Sr2Ag2PAs (P-6m2) / GGA-PBEsol / volume per atom 23 Å³/atom